With DFT (r2SCAN), we obtain for Al_Co substitutional defect at the coincidence-site interface of B20-type CoSi(001) and N-terminated TiN(111) (Γ = 1/1.15 atoms/nm², 6:15 interface supercell, twisted by 0°, TiN lattice strained 1.5% and -2.4%) (remark: not checked against measurements; an idealized interface, with no sites tried inside the TiN; r2SCAN probably overstates its magnetism; may not be fully relaxed; the host has moments that may be an artifact; the interface was relaxed in a higher electronic state; the solute relaxes over 1 Å off that site) a min E_seg vs. substitutional solute in bulk CoSi (E_seg < 0: segregation favored) of -2.12 eV.